[PBEsol] AsCoO6Sr2 in I4/m (remark: not the ground state): net magnetic moment μ = 0.40 Bohr magnetons per atom
[PBEsol] Cu3Nb in Pm-3m, in the NbRu3 lattice (remark: doubtful): density of states N(E) averaged over approximately EF ± 0.2 eV = 1.545 states/eV per atom, largest on-site spin moment = 0.747 μB